zinc-blende GaAs in F-43m, Hf on Ga's site, neutral, 1 unpaired electron by HSE06 (partly with r²SCAN force constants) + T-matrix and Boltzmann transport (remark: the same calculation in r2SCAN missed its lab check; leaves out scattering by the defect's spin or reorientation; from a small supercell, whose images affect the defect strongly; the force constants are rough) => lattice thermal conductivity at 300 K (1e17 defects/cm³) 46.1 W/(m K), lattice thermal conductivity at 300 K (1e18 defects/cm³) 44.9 W/(m K), lattice thermal conductivity at 300 K (1e19 defects/cm³) 38.2 W/(m K), lattice thermal conductivity at 300 K (1e20 defects/cm³) 22.4 W/(m K), lattice thermal conductivity at 300 K (1e21 defects/cm³) 8.64 W/(m K)
V_O–2F complex near the o-Hf0.5Zr0.5O2(100)/a-Al2O3 interface, 0.0 Å into the amorphous Al2O3 from interface 1 by DFT-HSE06 (remark: one site in one model) => net spin moment (charge state -1) 1 μB, largest Hirshfeld spin of one atom, on Zr (charge state -1) 0.33 μB
8-formula-unit BaTiO3 perovskite supercell with 1 C substituted for Ti, stress-free, space group R3m, pseudocubic axes a ≤ b ≤ c, single domain at 0 K and fixed strain by r²SCAN+rVV10 with PBEsol's Born charges and ε∞ (remark: this method missed its lab check; functionals give different forms of the perovskite cell; the cell is polar, so this may be a frozen ferroelectric's response) => mean static permittivity 42.4, static permittivity along a 42.4, static permittivity along b 42.4, static permittivity along c 42.4
near-interfacial V_O defect with one S atom added, a-Al2O3 on a-InGaZnO4, 0.6 Å into the amorphous Al2O3 from interface 1 by TASK (remark: one site in one model; shallow levels aren't counted; the passivant doesn't stay bonded at the defect; includes a wider rearrangement of the stack; a more oxidized form may be more stable; its depth differs with its charge) => stable charge with the Fermi level at the VBM of amorphous InGaZnO4 6 e
B4 zinc oxide, S–vacancy complex (S_O–V_Zn), charge -1, spin 1/2, about Cs symmetry, nucleus: Zn with 3 O at 1.95 to 1.96 Å and 1 S at 2.30 Å, 2.3 Å from the atom with the most spin, mean of 2 alike by DFT-HSE06 (remark: this charge is never the stable one; the isotropic part lacks core polarization) => principal ⁶⁷Zn hyperfine value (smallest in size) -2.98 MHz, principal ⁶⁷Zn hyperfine value (middle in size) -8.35 MHz, principal ⁶⁷Zn hyperfine value (largest in size) -11.0 MHz
zinc-blende ZnS, H in an interstitial position, net spin 0 μB at charge +1 and 1 μB at charge 0 by DD-r²SCAN (remark: one charge is never the lowest (negative U)) => transition level above valence band (+1/0) 2.88 eV, transition level below conduction band (+1/0) 1.06 eV
single Ga atom on suspended single-layer InSe with one V_Se in the top face by HSE06+rVV10 on r²SCAN+rVV10 geometries (remark: the same calculation in r2SCAN+rVV10 missed its lab check) => energy relative to the free atom (at the transition state for passing through) -0.33 eV, energy relative to an adatom on the pristine sheet (at the transition state for passing through) 0.74 eV
step Ir(acac)(CO)2* → Ir(CH3C(O)CC(CH3)O)(CO)2* + H* on the (211) surface of iridium precovered with 7.7 O atoms per square nanometre, 1.82 nm² cell, acac: acetylacetonate by harmonic transition-state theory on RPBE//rev-vdW-DF2 (remark: an adsorbed state may be short-lived; it may split as it lands; may be too fast, as any rise to the separated fragments isn't counted; the reactant is unbound in this method, so this means little) => log10 of the forward rate constant in s⁻¹ (200 °C) 4.3, log10 of the forward rate constant in s⁻¹ (300 °C) 5.9, log10 of the forward rate constant in s⁻¹ (400 °C) 7.1
C_Si–H complex near the Si(001)/HfO2 interface, 3.2 Å into the Si from interface 1, the upper (001) face of Si against HfO2 by HISS (remark: one site in one model; the passivant doesn't stay bonded at the defect; its depth differs with its charge; not checked against measurements) => binding energy (positive if bound) relative to a free H atom (Fermi level at the VBM of Si) 3.69 eV, binding energy (positive if bound) relative to a free H atom (Fermi level at mid-gap of Si) 2.98 eV
hydroxylated α-Al2O3(0001), with 15.3 bridging OH per nm², reaction O-H* + (O)2HfCl2* → (O)3HfCl* + HCl (later ligand exchange; following O-H* + HfCl4 → O-HfCl3* + HCl and then O-H* + O-HfCl3* → (O)2HfCl2* + HCl; the grafted Hf is bonded to two O and one OH of the surface), 1.37 nm² cell by transition-state theory on rev-vdW-DF2//r²SCAN+rVV10 (remark: r2SCAN+rVV10 missed its lab check on barriers; a lower path may exist; may be largely strain; the products lie above the transition state; the saddle may be that of another motion) => log10 of the rate constant of crossing the barrier in s⁻¹ (100 °C) -9.4, log10 of the rate constant of crossing the barrier in s⁻¹ (200 °C) -4.4, log10 of the rate constant of crossing the barrier in s⁻¹ (300 °C) -1.1, log10 of the rate constant of crossing the barrier in s⁻¹ (400 °C) 1.2
hexagonal lanthanum oxide in No. 164, Sr on the La site, net spin 1 μB at charge 0 and 0 μB at charge -1 by HISS (remark: the same atoms are lower as another defect; such values missed their lab check) => emission width at 0 K (electron capture at charge 0) 0.47 eV
the reaction HCHO* → CH2* + O* on Ru(0001) precovered with 9.8 CO per nm², 1.02 nm² cell by RPBE//rev-vdW-DF2 (remark: any barrier to entering the layer is left out) => energy of the transition state relative to the gas-phase reactant 1.23 eV
W_Ni in NiAl(100) (Al-terminated, site depth 1.4 Å) by rev-vdW-DF2 (remark: this method missed its lab check on pure metals) => segregation energy (from the like site 4.3 Å deep, negative if this site is favored) -0.78 eV
the aqueous equilibrium [Ir(H2O)6]³⁺ + C3H3N2⁻ ⇌ [Ir(C3H4N2)(OH)(H2O)4]²⁺ + H2O, ligand, in any protonation state: imidazole by ωB97M-V/SMD//B3LYP-D4 with no outer waters (remark: this method missed its lab check; the method's mean absolute error on like measurements is 9.3 log units) => log10 of the binding constant at 25 °C 34.3, standard Gibbs energy of reaction at 25 °C -195.9 kJ/mol
zinc-blende indium arsenide in No. 216, C on the In site, charge +1 by PBEsol (partly with r²SCAN force constants) + T-matrix (remark: not checked against measurements; the defect's scattering is probably a little low; a charged defect's resonance can depend on the cell's size; from a small supercell, whose images affect the defect strongly; the host's gap nearly or wholly closes in this functional) => lowest resonant phonon-scattering frequency (sharp or broad, from the scattering phase shifts) 2.5 THz
CoSi in P213, free-standing 0.62 nm thick (110) film, 12 atomic layers, both faces Si-terminated and cut 0.58 Å above the next Co/Si layer, with 3.7 N atoms/nm² adsorbed in an ordered layer on the top face by RPBE on rescaled r²SCAN geometries (remark: not checked against measurements) => adsorption energy per N atom (against ½ N2, negative if bound, without zero-point energy) 0.47 eV